Calculated properties

Task: estimate the PBEsol ΔSCF on r²SCAN+rVV10 geometries result for a C atom (in C2H6N; bonded to 3 H and N; one of 4 alike) of the adsorbed product of the step Hf(NMe2)3* → Hf(NMe2)2* + NMe2* (earlier: Hf(NMe2)4 dissociates at its bond to NMe2) on clean m-HfO2(-111) (coverage 0.76 per nm²) (remark: its lab check passed, but had no case like this; the product may have lower forms).
Answer: BE(C 1s) relative to E_vac of the surface prior to adsorption (single-line experimental calibration) 290.17 eV